{"compound": "Si", "system": "complex of substitutional carbon and substitutional carbon, total magnetic moment 1 μB for q = -1 and 0 μB for q = -2", "method": "DD-r²SCAN", "remark": "the pair isn't bound at some charges; such barriers missed their lab check, and real ones can be far lower", "classical electron capture barrier at charge -1 from the configuration coordinate diagram [eV]": 0.01, "electron capture barrier from Marcus theory (initial charge state -1) [eV]": 0.01, "Marcus barrier for hole capture in charge state -2 [eV]": 1.52}
{"compound": "4H-SiC", "system": "complex of the carbon vacancy and aluminum on the silicon site, on the hexagonal site of Si and the quasi-cubic site of C, magnetic moment 0 μB at charge -1 and 1 μB at charge -2, metastable configuration at charge -1", "method": "DFT-HSE06", "remark": "the spin is unsure; a lower electronic state was found; such barriers missed their lab check, and real ones can be far lower", "classical electron capture barrier at charge -1 from the configuration coordinate diagram [eV]": 0.09, "electron capture barrier from Marcus theory (initial charge state -1) [eV]": 0.09}
{"compound": "β-Ga2O3", "space_group": "C2/m, no. 12", "system": "rhenium on the gallium site, Ga site, CN = 6 (O), d_avg = 2.00 Å, M = 2 μB (q = +2), 3 μB (q = +1)", "method": "DFT-HSE06", "remark": "the carrier changes its orbital on the way; the host also self-traps holes; from an extrapolated curve; such barriers missed their lab check, and real ones can be far lower", "classical hole capture barrier at charge +1 from the configuration coordinate diagram [eV]": 0.17}
{"compound": "monoclinic ZrO2", "system": "barium on the zirconium site, total magnetic moment 0 μB for q = 0 and 1 μB for q = -1", "method": "DFT-r2SCAN", "remark": "one charge is never the lowest (negative U); from an extrapolated curve; such barriers missed their lab check, and real ones can be far lower", "classical electron capture barrier at charge 0 from the configuration coordinate diagram [eV]": 0.00, "electron capture barrier from Marcus theory (initial charge state 0) [eV]": 0.02}
{"compound": "o-HfO2", "space_group": "Pca2_1, no. 29", "system": "oxygen self-interstitial, total magnetic moment 1 μB for q = -1 and 0 μB for q = -2", "method": "DD-r²SCAN", "remark": "one charge is never the lowest (negative U); such barriers missed their lab check, and real ones can be far lower", "classical electron capture barrier at charge -1 from the configuration coordinate diagram [eV]": 0.91, "electron capture barrier from Marcus theory (initial charge state -1) [eV]": 1.23, "Marcus barrier for hole capture in charge state -2 [eV]": 0.04}
{"compound": "hexagonal La2O3", "space_group": "P-3m1", "system": "vanadium (V, which isn't a vacancy) on La's site, net spin 2 μB at charge 0 and 3 μB at charge -1", "method": "HISS", "remark": "one vibration describes it poorly; from an extrapolated curve; such barriers missed their lab check, and real ones can be far lower", "classical electron capture barrier at charge 0 from the configuration coordinate diagram [eV]": 0.10, "electron capture barrier from Marcus theory (initial charge state 0) [eV]": 0.10}
{"compound": "GaN", "system": "complex of the gallium vacancy and sulfur on the nitrogen site, total magnetic moment 2 μB for q = 0 and 1 μB for q = -1", "method": "HISS", "remark": "from an extrapolated curve; such barriers missed their lab check, and real ones can be far lower", "classical electron capture barrier at charge 0 from the configuration coordinate diagram [eV]": 0.65, "classical hole capture barrier at charge -1 from the configuration coordinate diagram [eV]": 0.70}
{"compound": "diamond-cubic Ge", "space_group": "Fd-3m", "system": "S on Ge's site next to interstitial F, net spin 1 μB at charge 0 and 0 μB at charge -1", "method": "DD-r²SCAN", "remark": "one charge is never the lowest (negative U); it has rearranged away from the named sites; one vibration describes it poorly; such barriers missed their lab check, and real ones can be far lower", "classical electron capture barrier at charge 0 from the configuration coordinate diagram [eV]": 0.09}